Q: What does harmonic transition-state theory on optB88-vdW//rev-vdW-DF2 give for the reaction RuF5* → RuF4* + F* on Ru/Si-terminated CsCl-type RuSi(110) precovered with 16.5 Ru per nm² (0.97 nm² cell) (remark: the same calculation in rev-vdW-DF2 missed its lab check on clean surfaces' barriers; may be too fast, as any rise to the separated fragments isn't counted)?
A: The log₁₀ of the surface reaction probability per collision from the gas phase at 300 °C is 0.0.

Q: What does DFT (PBEsol) give for a single P adatom on clean InAs(110) (remark: not checked against measurements; the adatom is metastable, as it's lower once it enters or rearranges the surface)?
A: The adsorption energy referenced to the isolated gas-phase atom (negative if bound) is -2.542 eV.